clean TiN(100) surface, reaction OctPO3H2 → C8H18O3P* + H* (by O-H scission, with the H going to the surface's N; OctPO3H2 = octylphosphonic acid), surface cell area 1.78 nm² by r2SCAN+rVV10 → d_H-N (new bond, product state) 1.02 Å